Simulation summary

Task: estimate the DFT (PBEsol) result for AuAsO4 in C2/c (remark: doubtful: it relaxed to a cell whose proportions differ from the given one's by over 8%).
Answer: maximum zone-centre phonon frequency ω_max of the modelled cell 831.0 1/cm

Q: What does DFT (PBEsol) give for HfCuCd in P4/nmm?
A: The cell volume per atom is 18.2 Å^3/atom.

Task: estimate the LDA (VWN) result for CaZn₂GaSi in I4mm (same cell size and shape as SrZn₂GaSi).
Answer: D(E) averaged from about 0.2 eV below to about 0.2 eV above E_F 0.234 states/eV per atom

Task: estimate the r2SCAN+D3(BJ) result for TiW₂Sb in P4₂/mmc.
Answer: enthalpy of formation 0.00 eV atom⁻¹